{"formula": "Al4P2AsSb", "sg": "R3m", "xc": "HSE", "calculated VBM–CBM gap [eV]": 0.9}
{"formula": "RbNbSe3", "sg": "Amm2", "xc": "SevenNet-l3i5 (machine-learned potential)", "polycrystalline shear modulus in the Voigt-Reuss-Hill approximation [GPa]": 12.04, "Hill Young's modulus EH [GPa]": 33.12, "Poisson's ratio νH in the Hill approximation": 0.375, "isotropic aggregate VP [km/s]": 3.535, "transverse sound velocity vt of the polycrystalline aggregate [km/s]": 1.581, "ΘD (elastic) [K]": 173.6}
{"formula": "HfZr3O8", "sg": "Pmm2", "case": "(100)-plane biaxial strain: +2.4%", "xc": "PBE0@PBE", "calculated minimum direct band gap [eV]": 6.916}
{"formula": "Ti2CN", "sg": "P4/mmm", "case": "at 6 GPa", "xc": "GGA-PBEsol", "unit-cell parameter a [Å]": 2.982, "length of lattice vector c [Å]": 4.222, "calculated density [g cm⁻³]": 5.383, "average nearest-neighbor distance [Å]": 2.109, "shortest N–X distance (X in the first shell) [Å]": 2.109, "longest N bond length in the first coordination shell [Å]": 2.111}